Within r2SCAN meta-GGA, Na5NpS5 in C2/m is found to have a sizes of spin moments (with spin-orbit coupling, Np) of 2.16 μB. Within r2SCAN+U, CuMnAu2O6 in C2/c is found to have a sizes of spin moments (with spin-orbit coupling, Cu) of 0.80 μB and a sizes of spin moments (with spin-orbit coupling, Mn) of 3.23 μB. NpAuGa in P6_3/mmc was studied in r2SCAN meta-GGA, where its sizes of spin moments (with spin-orbit coupling, Np) equals 3.65 μB. Na3PuHf2Te6 in C2/m was studied in r2SCAN+rVV10, where its sizes of spin moments (with spin-orbit coupling, Pu) equals 5.03 μB and its sizes of spin moments (with spin-orbit coupling, Hf) equals 0.37 μB. Within r2SCAN+rVV10, Ni2MnTe3 in P2_1/m is found to have a sizes of spin moments (with spin-orbit coupling, Ni) of 0.44 μB, a sizes of spin moments (with spin-orbit coupling, Mn) of 3.79 μB and a net spin moment (with spin-orbit coupling) of 2.42 μB per formula unit. Within r2SCAN+U, KNpGeBr6 in P-31c is found to have a sizes of spin moments (with spin-orbit coupling, Np) of 3.65 μB and a net spin moment (with spin-orbit coupling) of 3.88 μB per formula unit. Mn2Au in I4/mmm was studied in r2SCAN meta-GGA, where its sizes of spin moments (with spin-orbit coupling, Mn) equals 3.99 μB. HfFeCoSn in F-43m was studied in r2SCAN meta-GGA, where its sizes of spin moments (with spin-orbit coupling, Fe) equals 1.74 μB and its sizes of spin moments (with spin-orbit coupling, Co) equals 1.29 μB. Within r2SCAN meta-GGA, PuCoSb in F-43m is found to have a sizes of spin moments (with spin-orbit coupling, Pu) of 4.45 μB, a sizes of spin moments (with spin-orbit coupling, Co) of 1.22 μB and a net spin moment (with spin-orbit coupling) of 3.87 μB per formula unit. Within r2SCAN+U+rVV10, Fr3CoBr5 in I4/mcm is found to have a sizes of spin moments (with spin-orbit coupling, Co) of 2.59 μB and a net spin moment (with spin-orbit coupling) of 3.00 μB per formula unit. Within r2SCAN+U+rVV10, Li6TiI8 in R-3m is found to have a sizes of spin moments (with spin-orbit coupling, Ti) of 1.71 μB. Within r2SCAN meta-GGA, ZnPuF5 in C2/c is found to have a sizes of spin moments (with spin-orbit coupling, Pu) of 4.20 μB. MnIrSe4 in P2/m was studied in r2SCAN+rVV10, where its sizes of spin moments (with spin-orbit coupling, Mn) equals 3.34 μB. Eu2IBr3 in P63mc was studied in r2SCAN+rVV10, where its sizes of spin moments (with spin-orbit coupling, Eu) equals 6.87 μB and its net spin moment (with spin-orbit coupling) equals 13.96 μB per formula unit. NpO2Cl2 in Pnma was studied in r2SCAN+U, where its sizes of spin moments (with spin-orbit coupling, Np) equals 0.71 μB. Co4Ni15Ir in P4/mmm was studied in r2SCAN meta-GGA, where its sizes of spin moments (with spin-orbit coupling, Co) equals 2.03 μB, its sizes of spin moments (with spin-orbit coupling, Ir) equals 0.68 μB and its net spin moment (with spin-orbit coupling) equals 19.33 μB per formula unit. Within r2SCAN+U, BiCu6O8 in Fm-3m is found to have a sizes of spin moments (with spin-orbit coupling, Cu) of 0.62 μB and a sizes of spin moments (with spin-orbit coupling, O) of 0.15 μB. RaFe2OS2 in Pmmn was studied in r2SCAN meta-GGA, where its sizes of spin moments (with spin-orbit coupling, Fe) equals 2.90 μB. Within r2SCAN+U, Li2Fe3SbO8 in P6_3mc is found to have a sizes of spin moments (with spin-orbit coupling, Fe) of 3.94 μB. Within r2SCAN+U, NiGaAtO6 in P-31c is found to have a sizes of spin moments (with spin-orbit coupling, Ni) of 1.73 μB. Within r2SCAN+rVV10, Cs2VTe3 in Cmcm is found to have a sizes of spin moments (with spin-orbit coupling, V) of 1.39 μB. Within r2SCAN+rVV10, UTe2Br2 in C2/m is found to have a sizes of spin moments (with spin-orbit coupling, U) of 2.00 μB. Tl2Ra2Ca2Cu3O10 in Imm2 was studied in r2SCAN meta-GGA, where its sizes of spin moments (with spin-orbit coupling, Cu) equals 0.43 μB. BiAl2Te4 in I4/m was studied in r2SCAN+rVV10, where its sizes of spin moments (with spin-orbit coupling, Bi) equals 0.40 μB.